First-principles data

Experimentally, unstrained VInO4 (phase not stated) has a density of 4.61 g/cm³ (crystalline phase). According to PBEsol, VInO4 [I4_1/a] (-1.5% uniaxial strain along [110]) has a lattice parameter c of 10.93 angstrom, a D_calc of 5.836 g/cm3, a nearest-neighbor distance averaged over all atoms of 1.812 angstrom, a minimum first-shell coordination distance d_min of V of 1.724 angstrom, a maximum distance from V to its first-shell neighbors of 1.741 angstrom and a mean transverse normal strain of 0.643 %.